First-principles data

At the rMS-RPBEl level, monoclinic MgMoSe<sub>4</sub> (C2/c) shows a near-Fermi-level density of states (DOS, window half-width ≈ 0.4 eV) of 0.356 states/eV per atom. According to WC, orthorhombic CaPdNiP<sub>2</sub> (F222) has a near-Fermi-level density of states (DOS, window half-width ≈ 0.4 eV) of 0.471 states/eV per atom. At the DFT (PBEsol) level, orthorhombic Sc<sub>4</sub>Zn<sub>3</sub>CuSn<sub>4</sub> (Imm2) shows a near-Fermi-level density of states (DOS, window half-width ≈ 0.4 eV) of 0.430 states/eV per atom. At the DFT (PBEsol) level, orthorhombic SrIrFeGe<sub>2</sub> (F222) (remark: doubtful: it relaxed to a cell whose proportions differ from the given one's by over 8%) shows a near-Fermi-level density of states (DOS, window half-width ≈ 0.4 eV) of 0.678 states/eV per atom, a spin polarisation near the Fermi level of -37.43 %, a highest Γ-point phonon frequency of the simulation cell of 277.4 cm^-1 and a max. atomic spin moment m<sub>s</sub> of 0.723 μB. At the TASK level, orthorhombic Ti<sub>6</sub>HfNb<sub>2</sub>In<sub>3</sub> (Cmmm) (+2.4% equibiaxial strain in (001)) shows a near-Fermi-level density of states (DOS, window half-width ≈ 0.4 eV) of 1.010 states/eV per atom. At the LAK level, orthorhombic Ga<sub>3</sub>N<sub>2</sub>As (Imm2) shows a near-Fermi-level density of states (DOS, window half-width ≈ 0.4 eV) of 0.031 states/eV per atom. According to hybrid DFT (HSE06), ScIn2S4 (Imma) has a near-Fermi-level density of states (DOS, window half-width ≈ 0.4 eV) of 0.348 states/eV per atom. According to SCAN, orthorhombic TaTiSi<sub>4</sub> (F222) has a near-Fermi-level density of states (DOS, window half-width ≈ 0.4 eV) of 0.269 states/eV per atom. At the DFT (LDA) level, orthorhombic Pt<sub>3</sub>Pd<sub>3</sub>Ag<sub>3</sub>CdIn<sub>2</sub> (Cmm2) shows a near-Fermi-level density of states (DOS, window half-width ≈ 0.4 eV) of 0.284 states/eV per atom. At the r2SCAN+rVV10+SOC level, monoclinic SrZnInCd<sub>2</sub> (C2) shows a near-Fermi-level density of states (DOS, window half-width ≈ 0.4 eV) of 0.436 states/eV per atom. According to r2SCAN+rVV10, monoclinic N<sub>2</sub>Te<sub>3</sub>O (Cc) has a near-Fermi-level density of states (DOS, window half-width ≈ 0.4 eV) of 0.221 states/eV per atom. At the DFT (r2SCAN) level, monoclinic Sc<sub>2</sub>ZrPdPt<sub>2</sub> (C2/c) (-1% equibiaxial strain in (001)) shows a near-Fermi-level density of states (DOS, window half-width ≈ 0.4 eV) of 0.491 states/eV per atom, an energy relative to the unstrained structure of 2.917 meV per atom and a direction-averaged in-plane stress σ<sub>ip</sub> (positive for tension) of -2.503 GPa.